{"compound": "gas-phase ligand exchange Rh(hfac)(CO)2 + AlH(CH3)2 → RhH(CO)2 + Al(hfac)(CH3)2", "system": "hfac: hexafluoroacetylacetonate", "method": "ωB97M-V//ωB97X-D3(BJ)", "remark": "not checked against measurements", "transition-state enthalpy at 298 K (relative to the separated reactants, singlet path, step 2 of 2) [kJ/mol]": -122.1}
{"compound": "tetragonal (P42/nmc) Hf0.5Zr0.5O2 with Sr on 6.25% of the cation sites and Ta on 12.5% of the cation sites", "system": "stress-free, one quasi-random Hf13Zr13Ta4Sr2O64 cell", "method": "DFT-LDA", "remark": "not checked against measurements; the tetragonal cell is distorted, and is tetragonal only on average", "shortest edge of the pseudocubic cell [Å]": 5.059, "middle edge of the pseudocubic cell [Å]": 5.074, "longest edge of the pseudocubic cell [Å]": 5.096}
{"compound": "(111) face of bare silver", "system": "ordered monolayer of the alkyne C12H5F17 (R-C≡CH → RCC* + ½ H2, R = 1H,1H,2H,2H-perfluorodecyl), 2.78 molecules per nm², 1 per cell", "method": "optB88-vdW on rev-vdW-DF2 geometries", "remark": "this kind of calculation missed its lab check; such changes were mostly too negative; noisy by about 0.05 eV", "change in work function on coating [eV]": 0.31}
{"compound": "SbCl3(py) → SbCl3 + py in the gas phase", "system": "py: pyridine", "method": "CCSD(T)//ωB97X-D3(BJ)", "remark": "not checked against measurements", "bond dissociation energy at 0 K [eV]": 0.52}
{"compound": "initially clean W(110) with 1.2 H atoms added per nm²", "system": "recoil ejection of H from the surface, kick along the outward normal to the H atom, which has 3 H-W bonds to the surface and is outermost, 0.85 nm² cell at 0 K", "method": "r²SCAN+rVV10 on r²SCAN geometries", "remark": "the same calculation in r2SCAN missed its lab check on differences between elements' cohesive energies", "frozen-atom removal energy (to take neutral H far away with every atom frozen) [eV]": 3.20}
{"compound": "gaseous tantalum pentafluoride (TaF5)", "system": "F atom (bonded to Ta; F-Ta 1.88 Å; one of 2 alike), isolated molecule", "method": "all-electron r²SCAN ΔSCF on r²SCAN+rVV10 geometries", "remark": "its lab check passed, but lacked some of these elements", "core-level F 1s binding-energy shift (relative to F bonded to H in gaseous HF) [eV]": -1.71}
{"compound": "cubic nickel silicide NiSi2", "space_group": "Fm-3m", "system": "Al in solid solution, rich limits set by the pure elements or spontaneous vacancies, ignoring other compounds", "method": "PBEsol on r²SCAN geometries", "remark": "the same calculation in r2SCAN missed its lab check; this route is in doubt", "equilibrium activation energy of diffusion by Si vacancies, from its most stable site (Ni-rich) [eV]": 1.38, "equilibrium activation energy of diffusion by Si vacancies, from its most stable site (Si-rich) [eV]": 2.06}
{"compound": "amorphous Ga-Zn oxide (Ga:Zn = 1:2)", "system": "O atom (bonded to 2 Ga and 1 Zn; 3.96 Å from the defect) at interstitial H (charge -1; as a hydroxyl; nearest metals Ga at 2.4 Å, Ga at 2.5 Å, Zn at 2.8 Å, Ga at 2.8 Å and Zn at 3.3 Å)", "method": "LAK on r²SCAN geometries", "remark": "such values missed their lab check; a learned potential made the glass; it may ionize in a larger cell; metals trap two of the electrons, and in HSE06 such forms are almost never as stable as charge +1; includes a lasting rearrangement of the glass", "quadrupole coupling C_Q of ¹⁷O [MHz]": 4.80}
{"compound": "4H-SiC", "system": "S–C defect pair (S_C–C_i), on the hexagonal site of C, net spin 1 μB at charge +1 and 0 μB at charge 0, in a metastable form at charge +1", "method": "DD-r²SCAN", "remark": "it has rearranged away from the named sites; one vibration describes it poorly; such barriers missed their lab check, and real ones can be far lower", "classical capture barrier from the configuration-coordinate curves (hole capture at charge 0) [eV]": 0.29, "Marcus capture barrier (hole capture at charge 0) [eV]": 0.02}
{"compound": "HCl-adsorbed anatase TiO2(101) (7.8 HCl/nm², initially bare)", "system": "1.16 nm² cell", "method": "rev-vdW-DF2//r²SCAN+rVV10", "remark": "a rebuilt layer, which a real surface needn't reach", "shift of the vacuum level from the unmodified surface (against the potential deep in the slab) [eV]": 0.81}
{"compound": "zinc-blende InP", "space_group": "F-43m", "system": "Mn atom occupying an In lattice site, charge -1, spin 5/2, about Td symmetry, nucleus: P with 1 Mn at 2.48 Å and 3 In at 2.54 Å, 2.48 Å from the atom with the most spin, mean of 4 alike", "method": "r²SCAN on HSE06 geometries", "remark": "the isotropic part lacks core polarization", "isotropic ³¹P hyperfine coupling a [MHz]": 9.02, "axial ³¹P hyperfine coupling b (A∥ = a + 2b) [MHz]": 0.47}
{"compound": "Ge(100)-(2×1), with one H on each dimer atom", "system": "etch step (*Ge)2GeCl2 → the surface without it + GeCl2(g) (GeCl2 leaving; once the site has reacted with 1 HCl), 1.28 nm² cell", "method": "HSE06-D3(BJ)//r²SCAN+rVV10", "remark": "not checked against measurements", "reaction energy (to the adsorbed products, before desorption) [eV]": 2.06}
{"compound": "wurtzite Zn0.67Mg0.33O with Ca on 16.7% of the cation sites", "system": "stress-free, one quasi-random Zn24Mg16Ca8O48 cell, uniform polarization reversal through the layered hexagonal structure", "method": "r2SCAN meta-GGA", "remark": "not checked against measurements; probably an upper bound", "switching barrier [meV per formula unit]": 31.6}
{"compound": "intergranular diffusion of F along the Σ9 (114)[1-10] symmetric tilt boundary in bcc Mo", "method": "RPBE", "remark": "the same calculation in r2SCAN missed its lab check", "energy of the substitutional F above the most stable state of F there [eV]": 0.80, "energy of the interstitial F above the most stable state of F there [eV]": 0.00}
{"compound": "cubic C", "space_group": "Fd-3m", "system": "substitutional Ga dopant, charge +1, spin 1, about C3v symmetry, nucleus: C with 4 C at 1.51 to 1.56 Å, 1.51 Å from the atom with the most spin, mean of 6 alike", "method": "r²SCAN on HSE06 geometries", "remark": "probably depends on the cell's size", "net spin on the atom (in its Voronoi cell) [electrons]": 0.021}
{"compound": "HF2⁻-mediated Sc–N bond scission in the ScN model cluster ScCl2(H2O)-NHSc(OH)2(H2O) in water", "system": "3 further explicit waters, etchant at 1 mol/L, a path on which the metal first binds the new group", "method": "r²SCAN-D4/SMD//B3LYP-D4", "remark": "this method missed its lab check; rough, as its top isn't a saddle; the metal has fewer neighbors than in many solids, so may react far more easily than its film; the metal may hold too few waters; ωB97M-V's barriers on metals are below measured ones; forms with a further bridge, which can be much lower, were left out", "Gibbs energy barrier at 25 °C (largest rise from the reactants or any minimum reached first) [kJ/mol]": 51.0, "log10 of the Eyring rate per bond in s⁻¹ (25 °C, 1 mol/L of etchant)": 3.9}
{"compound": "perovskite-phase SrZrO3 with 1 gallium substituted for zirconium and 1 hydrogen interstitial for every 8 formula units", "system": "lowest arrangement found, stress-free, space group P1, pseudocubic axes a ≤ b ≤ c, single domain at 0 K and fixed strain", "method": "r²SCAN+rVV10 with PBEsol's Born charges and ε∞", "remark": "not checked against measurements; the cell is polar, so this may be a frozen ferroelectric's response", "permittivity between fields of ±1 MV/cm (along c)": 35.7, "polarization induced by 1 MV/cm (along c) [μC/cm²]": 3.07, "energy density stored at 1 MV/cm (along c) [J/cm³]": 1.53}
{"compound": "rutile GeO2", "system": "diffusion of O-site S via O vacancies, path: the lowest for long-range travel within one plane, charge +2", "method": "DFT (PBEsol)", "remark": "not checked against measurements", "migration barrier [eV]": 1.97}
{"compound": "wurtzite GaN", "system": "Mn–Be defect pair (Mn_Ga–Be_i), charge +1, spin 5/2, about Cs symmetry, nucleus: Ga with 4 N at 1.91 to 2.00 Å and 1 Be at 2.61 Å, 3.49 Å from the atom with the most spin, mean of 2 alike", "method": "r²SCAN on HSE06 geometries", "remark": "the isotropic part lacks core polarization; in a test radical the isotropic part was over 25% off the all-electron value", "isotropic ⁶⁹Ga hyperfine coupling a [MHz]": 8.22, "axial ⁶⁹Ga hyperfine coupling b (A∥ = a + 2b) [MHz]": 0.63}
{"compound": "gas-phase protolysis MoH2(EtCp)2 + CH3OH → MoH2(CH3O)(EtCp) + EtCpH", "system": "EtCpH: 1-ethylcyclopentadiene", "method": "transition-state theory with Eckart tunneling on ωB97M-V//ωB97X-D3(BJ)", "remark": "this method missed its lab check on rates; part of the path wasn't followed, so the barrier may be higher", "log10 of the reaction probability per collision (100 °C, high-pressure limit)": -29.1, "log10 of the reaction probability per collision (200 °C, high-pressure limit)": -24.3, "log10 of the reaction probability per collision (300 °C, high-pressure limit)": -21.2, "log10 of the reaction probability per collision (400 °C, high-pressure limit)": -18.9}
{"compound": "wurtzite GaN with 12.5% Li and 25% Ti on the cation sublattice", "system": "stress-free, one quasi-random Ga30Ti12Li6N48 cell", "method": "HSE06 on r²SCAN+rVV10 geometries", "remark": "this method missed its lab check", "computed band gap (counting any defect levels) [eV]": 2.32}
{"compound": "monoclinic indium gallium zinc oxide InGaZnO4", "space_group": "P2/m", "system": "vacancy–H defect pair (V_In–H_i), with its cations ordered, on the In site with 6 O neighbours at a mean 2.19 Å, net spin 1 μB at charge -1 and 0 μB at charge -2", "method": "DD-r²SCAN + one-dimensional multiphonon theory with HSE06 coupling", "remark": "from an extrapolated curve; such values missed their lab check badly, and real capture can be far faster", "direct multiphonon capture cross-section at 300 K (hole capture at charge -2) [cm²]": 6e-15}
{"compound": "cubic PtAl2 intermetallic", "space_group": "Fm-3m", "system": "freestanding NW (wire axis ∥ [100], D = 0.94 nm), 24 atoms per repeat, as Al16Pt8", "method": "r2SCAN meta-GGA", "density of states at the Fermi level [states/(eV atom)]": 0.309}
{"compound": "a-In-Zn-O (cation ratio In:Zn = 2:1)", "system": "O atom (bonded to 2 In and 2 Zn; 3.50 Å from the defect) at an O vacancy (charge 0; the missing O was bonded to 3 In and 1 Zn; nearest metals In at 1.7 Å, In at 2.2 Å, Zn at 2.3 Å, In at 2.7 Å and Zn at 3.4 Å)", "method": "HSE06 on r²SCAN geometries", "remark": "such values missed their lab check; a learned potential made the glass; it may ionize in a larger cell", "quadrupole coupling C_Q of ¹⁷O [MHz]": -1.00}
{"compound": "amorphous In-Ga oxide (In:Ga = 1:2)", "system": "O vacancy (charge +1; the missing O was bonded to 3 Ga; nearest metals Ga at 1.6 Å, Ga at 1.8 Å, Ga at 2.1 Å, In at 3.1 Å and Ga at 3.6 Å)", "method": "HSE06 hybrid DFT", "remark": "not checked against measurements; a learned potential made the glass; it may ionize in a larger cell", "energy relative to the mean of the two neighbouring charge states (positive if this form is never stable) [eV]": 1.75}
{"compound": "a-Ga-Zn-O (cation ratio Ga:Zn = 1:5)", "system": "Zn atom (bonded to 4 O; 2.37 Å from the defect) at an O vacancy holding two H (charge +2; as one H on metal and a hydroxyl; the missing O was bonded to 2 Ga and 1 Zn; nearest metals Ga at 1.7 Å, Zn at 2.0 Å, Ga at 2.9 Å, Zn at 3.0 Å and Ga at 3.3 Å)", "method": "LAK on r²SCAN geometries", "remark": "such values missed their lab check; a learned potential made the glass", "quadrupole coupling C_Q of ⁶⁷Zn [MHz]": -27.5}
{"compound": "Ga2O3 with an amorphous structure", "system": "Ga atom (neighbours O at 1.83, 1.83 and 1.94 Å; H at 1.58 Å; nearest metal Ga at 3.05 Å; 1.58 Å from the defect) at an O vacancy holding one H (charge +1; as H on metal; the missing O was bonded to 3 Ga; nearest metals Ga at 1.9 Å, Ga at 2.2 Å, Ga at 2.6 Å, Ga at 2.7 Å and Ga at 2.9 Å)", "method": "HSE06 ΔSCF on r²SCAN geometries", "remark": "not checked against measurements; a learned potential made the glass; without the cell's charged background, about 0.2 eV higher per unit of positive charge", "core-level Ga 2p binding-energy shift (relative to its element's mean in the defect-free film) [eV]": -0.24}
{"compound": "interstitial oxygen in amorphous indium gallium oxide (In:Ga = 1:1)", "system": "at a site where it rests at charge 0 as a peroxide ion, with O bonded to In at 2.26 Å, In at 2.31 Å, In at 2.41 Å, and O bonded to In at 2.16 Å, In at 2.30 Å", "method": "HSE06 hybrid DFT", "remark": "a learned potential made the glass; not checked against measurements, and a related check on crystals missed; the RPA puts such levels lower in energy; one site in one model", "transition level below conduction band (0/-2) [eV]": 1.10}
{"compound": "V_O with added N near the a-HfO2/a-InGa3Zn2O8 interface", "system": "0.2 Å into the amorphous HfO2 from interface 1", "method": "HSE06 hybrid DFT", "remark": "one site in one model", "net spin moment (charge state +5) [μB]": 0.00, "length of the N atom's shortest bond, to O (charge state +5) [Å]": 1.207, "intrinsic atomic orbital (IAO) charge of the N atom (charge state +5) [e]": 0.34}
{"compound": "Al2SiO5/GaN(0001)", "system": "N dangling bond (backed by three Ga) with O in place of the N (charge 0; 1.2 Å into the GaN from the interface at the N face (000-1) of GaN; nearest its centre are O at 0.0 Å, Ga at 1.9 Å and Ga at 1.9 Å) in a stack", "method": "PBEsol on HSE06 geometries", "remark": "atoms' shifts narrowly missed their lab check; one small model of the interface", "initial-state Ga 2p binding-energy shift caused by the defect (mean over 3 atoms 1.9 Å from the defect's centre) [eV]": 0.06, "initial-state N 1s binding-energy shift caused by the defect (mean over 3 atoms 3.0 Å from the defect's centre) [eV]": -0.03, "initial-state Ga 2p binding-energy shift caused by the defect (one atom 3.0 Å from the defect's centre) [eV]": -0.01, "initial-state N 1s binding-energy shift caused by the defect (mean over 2 atoms 3.1 Å from the defect's centre) [eV]": 0.08, "initial-state N 1s binding-energy shift caused by the defect (mean over 4 atoms 3.2 Å from the defect's centre) [eV]": 0.08, "initial-state O 1s binding-energy shift caused by the defect (one atom 3.3 Å from the defect's centre) [eV]": -0.12}
{"compound": "the gas-phase protolysis Ir(CH2CHCHCH2)Cp + N2H4 → Ir(CH2CHCHCH2)(NH2NH) + CpH", "method": "r²SCAN-D4//ωB97X-D3(BJ)", "remark": "the same calculation in ωB97M-V missed its lab check on activation energies; the saddle lies below the separated products", "activation enthalpy at 298 K (from separated reactants, singlet path) [kJ/mol]": 102.3}
{"compound": "hydroxylated monoclinic ZrO2(001), with 7.5 bridging OH per nm², after replacing 7.5 OH per nm² by Br", "system": "1.07 nm² cell", "method": "HSE06//r²SCAN+rVV10", "highest occupied level of the slab's upper half (relative to vacuum) [eV]": -7.83, "lowest unoccupied level of the slab's upper half (relative to vacuum) [eV]": -3.67}